First-principles data

Formula; Symmetry; Method; E_form [eV atom⁻¹]
triclinic intermetallic Ba₇Zn₂Bi; P1, triclinic; r2SCAN; -0.35
beta-NaFeO2-type MgSnN₂; -; r2SCAN+rVV10; -0.56
RbSc22C17; P-1; r2SCAN; -0.53
triclinic Dy₁₆O₂₃(O₂); P1, triclinic; r2SCAN; -3.80